Calculated properties

1. amorphous InGaZnO<sub>4</sub>, Ga atom (bonded to 4 O; 3.37 Å from the defect) at an O vacancy (charge 0; the missing O was bonded to 2 In and 1 Zn; nearest metals In at 1.7 Å, In at 2.0 Å, Zn at 2.6 Å, Ga at 3.4 Å and Ga at 3.7 Å): r²SCAN (remark: such values missed their lab check; a learned potential made the glass) quadrupole coupling C_Q of ⁷¹Ga -13.8 MHz, field-gradient asymmetry η 0.80